DFT results

formula; case; functional; remark; Ti 2p3/2 core-level shift with respect to the substrate line [eV]
(001)-oriented anatase TiO2 after surface hydroxylation (4.7 × 10¹⁴ terminal OH groups/cm²); "Ti atom (in C11H19O2Ti; bonded to 2 O and 5 C, and to O of the surface) of the adsorbed product of the step O-Ti(C5Me5)(OMe)2* + H2O → O-Ti(C5Me5)(OH)(OMe)* + MeOH (earlier: Ti(C5Me5)(OMe)3 binds at O-H and loses OMe as MeOH), coverage 0.78 per nm²"; PBEsol ΔSCF on r²SCAN+rVV10 geometries; "its lab check passed, but had no case like this; the real surface's full reconstruction is left out; the product may have lower forms; less sure for a transition metal in a compound"; -0.89
clean TiN(100) surface; "surface Ti atom (bonded to 5 N, and to S of the adsorbate; level with the adsorbate-free surface's top heavy atom; one of 2 alike) beside reacted SF4 (split into FS (on Ti) and 3 × F (on Ti)), coverage 0.86 per nm²"; RPBE ΔSCF on r²SCAN+rVV10 geometries; "its lab check passed, but had no case like this; other products may be lower"; 0.20